Relaxed structures from a DFT study of B on Ga's site at the Ga core of the 90° Shockley partial in GaAs (F-43m)

They can include metastable forms and reference structures, such as a clean host or a free molecule. Learned potentials proposed many of the starting structures, and made any amorphous part.

The defect in the dipole's cell (As288BGa287, charge +2), relaxed in r2SCAN:
576
Lattice="19.6274 -19.6999 0.0151 21.968 19.6999 -0.0305 0 0 16.0337" pbc="T T T"
As 20.464 -16.819 0.029
Ga 22.76 -15.987 0.042
As 15.679 -13.533 0.014
As 22.623 -13.534 0.015
Ga 18 -12.712 0.016
As 10.977 -10.254 0.025
As 17.967 -10.252 0.008
As 24.875 -10.228 0.001
Ga 27.187 -9.459 0.006
Ga 20.286 -9.435 0.005
As 20.323 -6.976 0
As 27.205 -7.007 0.004
Ga 29.503 -6.205 0.016
Ga 8.614 -6.092 0.023
As 29.562 -3.747 0.007
As 8.542 -3.615 0.031
Ga 3.819 -2.86 0.026
Ga 1.117 0.422 0.033
Ga 14.395 0.655 0.004
As 35.448 2.825 0.005
As 7.607 2.906 -0.005
As 14.21 3.028 -0.006
Ga 16.584 3.744 -0.003
Ga 37.761 3.709 -0.008
As 30.598 6.106 0.029
As 16.677 6.176 -0.007
As 23.579 6.169 -0.009
Ga 18.988 6.982 -0.011
Ga 25.913 6.984 -0.002
Ga 32.936 6.954 0.001
As 12.132 9.415 -0.015
As 19.01 9.429 -0.002
As 25.951 9.447 -0.002
Ga 14.427 10.209 0.019
Ga 21.313 10.261 -0.009
Ga 28.279 10.274 0.012
As 21.28 12.717 -0.01
As 28.263 12.746 0
Ga 16.688 13.464 -0.013
Ga 23.585 13.545 -0.01
As 23.482 16.002 -0.016
Ga 18.852 16.798 -0.019
As 3.467 -0.407 0.099
Ga 8.003 0.454 0.089
Ga 30.585 3.619 0.081
As 14.403 12.645 0.064
Ga 31.873 -3.019 0.213
As 32.431 -0.629 0.722
As 34.725 -0.62 1.742
As 12.227 -3.597 1.894
As 28.79 -0.476 1.941
Ga 24.329 0.43 1.922
Ga 10.955 0.756 1.897
As 16.989 -16.818 2.015
Ga 19.294 -15.985 2.022
As 19.169 -13.533 2.016
As 26.034 -13.486 1.993
Ga 14.469 -12.749 2.019
Ga 21.471 -12.71 2.015
As 14.463 -10.265 2.013
As 21.436 -10.257 2.007
As 28.313 -10.295 2.013
Ga 30.608 -9.514 2.001
Ga 9.811 -9.399 2.033
Ga 16.799 -9.442 2.015
Ga 23.735 -9.428 2.007
As 30.603 -7.088 2.005
As 16.84 -6.972 2.016
As 23.766 -6.978 2
As 9.821 -6.904 2.025
Ga 19.177 -6.159 2.005
Ga 26.073 -6.177 1.996
Ga 12.169 -6.087 1.961
As 5.041 -3.654 2.036
As 19.306 -3.696 2.005
As 26.166 -3.719 1.99
Ga 35.106 -3.04 2.006
Ga 14.648 -2.876 1.966
Ga 21.645 -2.859 1.991
Ga 28.47 -2.933 2.006
As 15.083 -0.425 2.027
As 21.97 -0.411 1.972
Ga 17.45 0.424 1.988
Ga 39.275 0.429 1.976
As 4.298 2.889 2.04
As 17.678 2.873 1.988
As 24.628 2.876 1.977
Ga 34.156 3.571 2.009
Ga 20.005 3.704 1.984
Ga 27.005 3.672 1.991
Ga 6.553 3.788 2.021
As 27.083 6.141 1.996
As 34.099 6.072 1.997
As 13.243 6.208 1.994
As 20.116 6.156 1.993
Ga 29.433 6.942 2.04
Ga 8.704 6.966 1.997
Ga 15.553 6.973 2.007
Ga 22.431 6.991 1.994
As 15.565 9.406 2.019
As 22.47 9.448 1.997
As 29.458 9.431 2.016
Ga 17.86 10.233 2.004
Ga 24.788 10.277 1.999
As 17.827 12.68 2.003
As 24.768 12.74 1.997
Ga 20.114 13.52 1.995
Ga 27.087 13.58 2.005
As 20.007 15.973 1.984
Ga 22.287 16.815 1.985
As 21.964 19.272 1.991
Ga 32.887 -6.308 2.112
Ga 7.359 -2.768 2.073
Ga 4.666 0.442 2.081
As 31.707 2.771 2.135
Ga 13.121 3.789 2.064
As 32.854 -3.877 2.236
As 7.075 -0.3 2.217
As 10.744 3.163 2.179
Ga 31.034 0.396 2.449
As 11.755 -0.412 3.85
As 38.079 -0.435 3.918
Ga 27.645 0.406 3.895
Ga 35.695 0.412 3.88
As 20.449 -16.824 4.023
Ga 22.735 -15.986 4.032
As 15.675 -13.545 4.019
As 22.614 -13.539 4.019
Ga 17.997 -12.722 4.018
Ga 24.899 -12.709 4.015
As 10.977 -10.265 4.031
As 17.969 -10.262 4.014
As 24.86 -10.267 4.008
Ga 27.156 -9.478 3.999
Ga 13.302 -9.401 4.013
Ga 20.286 -9.442 4.011
As 20.326 -6.984 4.005
As 27.157 -7.047 4.001
As 13.322 -6.909 3.997
Ga 29.465 -6.335 4.005
Ga 22.638 -6.153 4.001
Ga 15.677 -6.122 4.014
Ga 8.664 -6.022 4.038
As 29.46 -3.92 3.994
As 36.234 -3.78 4.029
As 22.759 -3.698 3.993
As 15.772 -3.647 4.018
As 8.677 -3.507 4.047
Ga 3.789 -2.871 4.026
Ga 18.156 -2.859 4
Ga 25.075 -2.877 3.989
Ga 11.14 -2.831 3.954
As 3.457 -0.417 4.024
As 18.472 -0.409 4.033
As 25.345 -0.423 3.961
Ga 1.133 0.422 3.999
Ga 20.844 0.426 3.988
As 28.144 2.829 4.018
As 14.276 2.895 3.99
As 21.131 2.874 3.986
As 35.419 2.855 3.996
As 7.814 3.13 4.01
Ga 16.584 3.704 4.002
Ga 23.474 3.706 3.982
Ga 37.758 3.697 3.981
B 9.786 3.895 4.002
As 9.816 6.008 3.971
As 16.673 6.148 4.007
As 23.586 6.166 3.992
Ga 12.077 6.95 4.002
Ga 32.937 6.939 4.011
Ga 18.979 6.969 3.999
Ga 25.92 6.988 3.997
As 12.095 9.388 4.001
As 19.008 9.417 4.002
As 25.964 9.458 4
Ga 14.409 10.163 4.032
Ga 21.308 10.254 4.001
Ga 28.296 10.297 4.013
As 21.274 12.708 3.999
As 28.3 12.784 4.006
Ga 16.677 13.467 4.015
Ga 23.576 13.535 3.998
As 23.462 15.989 3.99
Ga 18.85 16.811 3.981
Ga 14.044 0.458 4.058
Ga 30.568 3.61 4.13
As 30.592 6.097 4.072
As 14.409 12.598 4.072
Ga 31.669 -3.045 4.239
Ga 8.102 0.679 4.297
As 31.154 -0.64 4.767
Ga 10.283 0.679 5.429
As 10.777 3.09 5.701
As 28.85 -0.623 5.754
As 34.782 -0.483 5.928
Ga 39.256 0.417 5.931
As 16.966 -16.827 6.019
Ga 19.278 -15.998 6.025
As 19.16 -13.543 6.025
As 26.029 -13.492 6.035
Ga 14.507 -12.708 6.024
Ga 21.464 -12.72 6.024
As 21.427 -10.266 6.018
As 28.311 -10.289 5.984
As 14.482 -10.238 6.014
Ga 30.602 -9.491 6.02
Ga 9.813 -9.401 6.036
Ga 16.813 -9.429 6.015
Ga 23.726 -9.44 6.01
As 30.601 -7.062 6.029
As 16.851 -6.966 6.005
As 23.753 -6.991 6.007
As 9.823 -6.906 6.038
Ga 19.185 -6.154 6.005
Ga 26.058 -6.204 6.005
Ga 12.169 -6.072 6.023
As 26.126 -3.758 6.002
As 5.004 -3.687 6.024
As 19.311 -3.696 5.994
As 12.227 -3.579 6.03
Ga 28.426 -3.028 5.979
Ga 21.648 -2.862 5.994
Ga 35.08 -2.948 6.015
Ga 7.3 -2.782 6.027
Ga 14.635 -2.794 6.046
As 21.964 -0.413 5.986
Ga 24.292 0.441 5.977
As 4.279 2.888 5.998
As 17.683 2.865 6.002
As 24.607 2.884 5.996
Ga 20.006 3.695 5.995
Ga 26.969 3.699 5.994
Ga 34.236 3.687 6.039
Ga 6.546 3.777 6.003
Ga 13.125 3.757 5.951
As 13.249 6.186 5.989
As 20.116 6.151 6.001
As 27.07 6.16 6.009
As 34.152 6.15 6.014
Ga 8.701 6.967 5.955
Ga 15.551 6.971 6.014
Ga 22.432 6.981 5.998
Ga 29.416 6.97 6.048
As 15.568 9.406 6.032
As 22.467 9.438 6.003
As 29.452 9.448 6.025
Ga 17.865 10.225 6.006
Ga 24.784 10.262 6.004
As 17.838 12.668 6.006
As 24.754 12.722 6.001
Ga 20.118 13.53 6
Ga 27.069 13.554 6.005
As 20.01 15.987 5.99
Ga 22.292 16.827 5.993
As 21.986 19.286 5.972
Ga 32.896 -6.296 6.085
As 6.765 -0.358 6.083
Ga 4.473 0.427 6.062
Ga 17.319 0.423 6.052
As 31.907 2.822 6.15
As 32.868 -3.862 6.167
As 14.925 -0.341 6.176
Ga 32.553 0.441 6.457
As 10.174 -0.348 7.682
Ga 10.809 -2.755 7.918
As 25.5 -0.419 7.918
Ga 27.896 0.42 7.886
Ga 35.938 0.388 7.884
Ga 9.843 3.81 7.881
As 20.455 -16.822 8.024
Ga 22.749 -15.99 8.017
As 15.68 -13.534 8.032
As 22.62 -13.536 8.027
Ga 18.001 -12.713 8.03
Ga 24.893 -12.669 8.026
As 10.977 -10.255 8.043
As 17.968 -10.253 8.023
As 24.874 -10.23 8.015
Ga 27.182 -9.45 7.991
Ga 13.311 -9.422 8.022
Ga 20.286 -9.435 8.021
As 20.323 -6.975 8.014
As 27.202 -7 8.004
As 13.352 -6.945 8.004
Ga 29.504 -6.204 8.026
Ga 8.594 -6.106 8.039
Ga 15.701 -6.147 8.012
Ga 22.639 -6.149 8.011
As 36.232 -3.793 8.003
As 15.829 -3.687 8.001
As 22.761 -3.689 8.003
As 29.563 -3.746 8.021
As 8.503 -3.641 8.039
Ga 3.811 -2.86 8.04
Ga 18.189 -2.871 8.003
Ga 25.083 -2.861 7.998
As 18.535 -0.426 7.988
As 38.237 -0.436 7.973
Ga 1.115 0.419 8.045
Ga 20.855 0.427 7.98
As 35.449 2.824 8.022
As 7.617 2.899 8.014
As 21.132 2.875 8
As 28.178 2.859 7.976
As 14.295 3.007 7.964
Ga 23.467 3.712 8.001
Ga 37.762 3.708 8.009
Ga 16.593 3.759 7.984
As 30.597 6.105 8.047
As 9.829 6.231 7.974
As 16.701 6.189 8.013
As 23.578 6.166 8.008
Ga 12.126 7.001 7.991
Ga 18.999 6.995 8.006
Ga 25.91 6.98 8.015
Ga 32.936 6.954 8.019
As 12.129 9.424 7.999
As 19.019 9.44 8.012
As 25.946 9.441 8.014
Ga 14.427 10.213 8.038
Ga 21.318 10.268 8.006
Ga 28.272 10.264 8.029
As 21.281 12.722 8.006
As 28.248 12.732 8.016
Ga 16.69 13.467 8.004
Ga 23.585 13.546 8.006
As 23.477 16.002 8
Ga 18.855 16.8 7.998
As 3.461 -0.408 8.106
Ga 7.883 0.425 8.097
Ga 30.584 3.619 8.099
As 14.404 12.649 8.08
Ga 31.874 -3.018 8.227
Ga 13.867 0.622 8.263
As 32.432 -0.627 8.739
Ga 11.637 0.638 9.342
As 34.727 -0.616 9.759
As 12.233 -3.55 9.877
Ga 24.336 0.429 9.933
As 10.953 2.96 9.881
As 16.996 -16.816 10.03
Ga 19.303 -15.985 10.033
As 19.171 -13.534 10.032
As 26.037 -13.495 10.014
Ga 14.47 -12.748 10.038
Ga 21.473 -12.713 10.03
As 14.464 -10.263 10.033
As 21.438 -10.258 10.022
As 28.301 -10.242 10.004
Ga 30.61 -9.496 10.013
Ga 9.814 -9.389 10.049
Ga 16.801 -9.443 10.029
Ga 23.737 -9.426 10.021
As 30.605 -7.073 10.019
As 16.843 -6.974 10.025
As 23.766 -6.975 10.015
As 9.826 -6.892 10.036
Ga 19.179 -6.159 10.02
Ga 26.074 -6.177 10.006
Ga 12.172 -6.044 9.967
As 19.309 -3.697 10.015
As 26.165 -3.719 10.003
Ga 35.11 -3.034 10.023
Ga 21.647 -2.857 10.005
Ga 28.47 -2.933 10.02
Ga 14.676 -2.813 9.979
As 28.786 -0.475 9.955
As 15.221 -0.403 10.019
As 21.984 -0.409 9.973
Ga 17.505 0.424 10.012
Ga 39.288 0.432 9.997
As 4.235 2.876 10.025
As 17.687 2.878 9.989
As 24.627 2.876 9.996
Ga 34.159 3.572 10.027
Ga 20 3.707 9.999
Ga 27.004 3.674 10.009
Ga 6.478 3.768 9.987
Ga 13.191 3.844 9.959
As 27.084 6.143 10.014
As 34.1 6.073 10.015
As 20.122 6.159 10.009
As 13.267 6.255 10.009
Ga 8.686 7.035 9.967
Ga 15.571 7 10.015
Ga 22.433 6.992 10.012
As 15.581 9.43 10.035
As 22.47 9.449 10.013
As 29.46 9.435 10.033
Ga 17.873 10.249 10.018
Ga 24.786 10.275 10.017
As 17.835 12.693 10.02
As 24.762 12.735 10.014
Ga 20.121 13.529 10.012
Ga 27.078 13.572 10.023
As 20.013 15.981 10.003
Ga 22.293 16.821 10.004
As 21.981 19.279 10.017
Ga 32.891 -6.298 10.127
As 5.027 -3.666 10.051
Ga 7.342 -2.79 10.089
Ga 4.646 0.432 10.102
Ga 29.433 6.945 10.057
As 7.031 -0.337 10.241
As 31.707 2.772 10.152
As 32.857 -3.869 10.253
Ga 31.032 0.397 10.464
As 11.758 -0.338 11.673
Ga 11.181 -2.739 11.939
As 38.085 -0.428 11.936
Ga 27.644 0.406 11.912
Ga 35.699 0.415 11.897
As 14.274 2.888 11.945
Ga 9.833 3.84 11.928
As 20.446 -16.823 12.045
Ga 22.73 -15.988 12.047
As 15.678 -13.544 12.037
As 22.616 -13.54 12.037
Ga 18 -12.722 12.035
Ga 24.899 -12.708 12.027
As 10.978 -10.259 12.046
As 17.972 -10.262 12.03
As 24.86 -10.265 12.024
Ga 27.153 -9.465 12.013
Ga 13.299 -9.387 12.027
Ga 20.29 -9.443 12.028
As 20.327 -6.984 12.021
As 27.156 -7.036 12.018
As 13.319 -6.891 12.006
Ga 29.466 -6.33 12.024
Ga 22.64 -6.152 12.018
Ga 15.682 -6.129 12.024
Ga 8.672 -6.004 12.047
As 29.459 -3.916 12.011
As 36.242 -3.765 12.047
As 15.787 -3.662 12.016
As 22.759 -3.696 12.009
Ga 3.796 -2.872 12.048
Ga 18.17 -2.862 12.017
Ga 25.078 -2.88 12.007
As 18.569 -0.419 12.026
As 25.344 -0.424 11.979
Ga 1.149 0.425 12.035
Ga 14.059 0.429 11.97
Ga 20.905 0.429 12.009
As 28.144 2.83 12.035
As 21.13 2.881 12.006
As 35.426 2.858 12.014
As 7.569 3.002 12.013
Ga 16.572 3.702 11.992
Ga 23.473 3.71 12.003
Ga 37.768 3.698 12
As 16.678 6.15 12.015
As 23.59 6.169 12.011
As 9.837 6.26 11.957
Ga 32.938 6.944 12.027
Ga 12.128 7.037 12.004
Ga 18.98 6.972 12.011
Ga 25.923 6.992 12.015
As 19.012 9.421 12.017
As 12.127 9.458 12.02
As 25.967 9.462 12.017
Ga 14.438 10.204 12.047
Ga 21.311 10.257 12.018
Ga 28.299 10.303 12.028
As 21.277 12.711 12.016
As 28.307 12.79 12.02
Ga 16.692 13.486 12.032
Ga 23.579 13.538 12.016
As 23.467 15.993 12.011
Ga 18.858 16.82 11.999
As 8.703 -3.492 12.052
As 3.48 -0.414 12.073
Ga 30.568 3.612 12.147
As 30.593 6.1 12.089
As 14.424 12.63 12.091
Ga 31.669 -3.042 12.256
Ga 8.055 0.616 12.328
As 31.152 -0.638 12.784
Ga 10.322 0.701 13.33
As 28.848 -0.623 13.772
As 34.78 -0.481 13.943
Ga 13.184 3.753 13.919
As 16.975 -16.823 14.043
As 19.162 -13.541 14.045
As 26.038 -13.488 14.045
Ga 14.507 -12.705 14.039
Ga 21.466 -12.722 14.043
As 21.431 -10.266 14.037
As 14.482 -10.234 14.026
As 28.305 -10.247 14.018
Ga 30.608 -9.478 14.043
Ga 16.814 -9.431 14.031
Ga 23.729 -9.437 14.028
As 16.852 -6.968 14.02
As 23.754 -6.99 14.026
Ga 19.186 -6.158 14.024
Ga 26.062 -6.21 14.031
Ga 12.169 -6.05 14.033
As 26.128 -3.762 14.024
As 5.015 -3.69 14.044
As 19.317 -3.699 14.014
As 12.218 -3.548 14.039
Ga 28.426 -3.028 13.998
Ga 14.643 -2.867 14.049
Ga 21.655 -2.861 14.016
Ga 35.081 -2.944 14.033
Ga 7.327 -2.818 14.043
As 15.07 -0.417 14.017
As 21.983 -0.413 14.021
Ga 17.447 0.431 14.018
Ga 24.306 0.44 14.005
Ga 39.258 0.421 13.953
As 4.241 2.886 14.043
As 17.662 2.879 14.018
As 24.61 2.886 14.014
As 10.903 2.998 13.961
Ga 19.998 3.702 14.015
Ga 26.971 3.702 14.012
Ga 6.491 3.779 14.032
As 13.25 6.187 13.996
As 20.115 6.155 14.017
As 27.073 6.163 14.027
As 34.153 6.152 14.029
Ga 8.694 7.024 13.975
Ga 15.55 6.975 14.015
Ga 22.433 6.983 14.016
As 15.573 9.41 14.048
As 22.468 9.44 14.021
As 29.455 9.454 14.041
Ga 17.869 10.226 14.022
Ga 24.785 10.263 14.022
As 17.842 12.67 14.024
As 24.757 12.723 14.019
Ga 20.12 13.532 14.018
Ga 27.074 13.553 14.02
As 20.013 15.989 14.008
Ga 22.295 16.829 14.013
As 21.986 19.288 13.996
Ga 19.29 -15.995 14.053
Ga 9.815 -9.394 14.052
As 30.603 -7.051 14.051
As 9.828 -6.896 14.05
Ga 32.899 -6.288 14.105
Ga 4.514 0.431 14.114
Ga 34.238 3.689 14.055
Ga 29.418 6.974 14.065
As 32.868 -3.855 14.185
As 6.821 -0.399 14.171
As 31.909 2.824 14.166
Ga 32.552 0.441 14.474
As 10.474 -0.262 15.789
As 25.505 -0.42 15.946
Ga 27.9 0.42 15.908
Ga 35.932 0.389 15.9
Ga 24.896 -12.666 16.036
Ga 13.31 -9.423 16.035
As 13.348 -6.944 16.013
Ga 15.701 -6.162 16.032
Ga 22.64 -6.151 16.031
As 36.23 -3.796 16.02
As 15.832 -3.698 16.023
As 22.763 -3.69 16.024
Ga 18.196 -2.878 16.023
Ga 25.085 -2.862 16.019
Ga 10.865 -2.736 15.997
As 18.53 -0.429 16.02
As 38.23 -0.438 15.986
Ga 20.86 0.428 16.011
As 21.129 2.875 16.016
As 28.18 2.859 15.993
Ga 23.469 3.715 16.017
Ga 9.813 3.839 16.003
As 9.826 6.25 15.987
Ga 12.13 6.989 16.003
